Simulation summary

- NiGaF₆ [R3̄, rhombohedral]: PET-OMat-S (machine-learned potential) elastic constant C44 61.24 GPa, Poisson's ratio (Hill average) 0.136, longitudinal speed of sound in a polycrystal 4.912 km/s, transverse speed of sound in a polycrystal 3.188 km/s, elastic Debye temperature 454.5 K
- W₅Mo₃ [R32, rhombohedral]: EAM (force field) elastic constant C44 147.5 GPa, Poisson's ratio (Hill average) 0.302, longitudinal speed of sound in a polycrystal 5.457 km/s, transverse speed of sound in a polycrystal 2.905 km/s, elastic Debye temperature 378.7 K
- Ru₂IrSi₃ [P4/mmm, tetragonal]: PET-OMAD-S (machine-learned potential) elastic constant C44 91.63 GPa, Poisson's ratio (Hill average) 0.345
- Nb₄BSi [P4/mcc, tetragonal]: MACE-MPA-0 (machine-learned potential) elastic constant C44 133.9 GPa, Poisson's ratio (Hill average) 0.291, longitudinal speed of sound in a polycrystal 6.850 km/s, transverse speed of sound in a polycrystal 3.720 km/s, elastic Debye temperature 498.3 K